Compound & Space group & Case & Functional & Remark & Result \\
\hline
monoclinic HfO$_2$ & P2$_1$/c, monoclinic & $\mathrm{Ag_{Hf}}$ center, net magnetization 0 μB (q = -1), 1 μB (q = -2) & HISS & the host also self-traps holes; such values missed their lab check & photon energy of vertical emission on hole capture at charge -2, if radiative 1.12 eV; E$_{abs}$ for hole photoemission to the valence band from q = -1 (vertical) 3.87 eV \\
4H-SiC & P63mc & interstitial Si, net spin 0 μB at charge +4 and 1 μB at charge +3, in a metastable form at charge +3 & HISS & one charge is never the lowest (negative U); an unsure charge correction; such values missed their lab check & vertical emission energy for radiative capture of an electron by the defect in charge state +4 1.17 eV; vertical electron photoionization energy of the defect in charge state +3 1.82 eV; photon energy of vertical emission on hole capture at charge +3, if radiative 1.86 eV; E$_{abs}$ for hole photoemission to the valence band from q = +4 (vertical) 2.51 eV \\
β-Si3N4 & P63/m & Ti on Si's site, net spin 0 μB at charge 0 and 1 μB at charge -1 & DFT-r2SCAN & such energies were too low in their lab check & vertical emission energy for radiative capture of an electron by the defect in charge state 0 1.09 eV; vertical electron photoionization energy of the defect in charge state -1 2.52 eV; photon energy of vertical emission on hole capture at charge -1, if radiative 2.47 eV; E$_{abs}$ for hole photoemission to the valence band from q = 0 (vertical) 3.90 eV \\